First-principles data

compound; method; remark; adsorption energy (negative values indicate binding) [eV]; E_form using HBr gas and H₂ gas as references [eV]
Br* on Si-terminated tetragonal MoSi₂(112); r2SCAN+rVV10//rev-vdW-DF2; the same calculation in rev-vdW-DF2 missed its lab check; -3.37; -1.68